Simulation summary

| Compound | Symmetry | System | Theory | Density of states N(E) averaged over approximately E_F ± 0.2 eV [states/eV per atom] | Spin polarization near E_F [%] | Largest atomic spin magnetic moment [μ_B] |
|---|---|---|---|---|---|---|
| Ir₃Co₄Rh | #99 | under 3 GPa pressure | PBEsol | 1.256 | -13.40 | 1.647 |